Simulation summary

Calculations on the reaction MoCp2Cl2* + Al(CH3)2* → MoCp2Cl* + Al(CH3)2Cl* on Mo(110) with harmonic transition-state theory on rev-vdW-DF2 (remark: this method missed its lab check on barriers; only an estimate, as no saddle converged) yield a log10 of the forward rate constant in s⁻¹ at 200 °C, per site at unit coverages of 0.1, a log10 of the forward rate constant in s⁻¹ at 300 °C, per site at unit coverages of 2.3, a log10 of the forward rate constant in s⁻¹ at 400 °C, per site at unit coverages of 3.8 and a 300 °C reverse rate constant per site at unit coverages, log10(k/s⁻¹) of -21.7. With harmonic transition-state theory on RPBE//rev-vdW-DF2, we obtain for the reaction Ru(dmbd)(CO)* → Ru(dmbd)* + CO* on Ru(10-11) (dmbd: 2,3-dimethylbutadiene) a log10 of the forward rate coefficient in s⁻¹ at 200 °C of 11.7, a log10 of the forward rate coefficient in s⁻¹ at 300 °C of 12.0, a log10 of the forward rate coefficient in s⁻¹ at 400 °C of 12.2 and a 300 °C reverse rate constant per site at unit coverages, log10(k/s⁻¹) of 11.0.